DFT results

DFT-r2SCAN run on thiogallate-type CdAl2S4 finished: ρ = 3.07 g/cm3, formation energy ΔEcp relative to the most competing phases = -41 meV atom⁻¹, crystal binding energy relative to isolated atoms = 4.03 eV atom⁻¹; vs lab value: density 3.06 g/cm³ (thiogallate)